Calculated properties

1. AlN₄Y₃ in R-3m: SevenNet-0 (machine-learned potential) E_form -1.47 eV per atom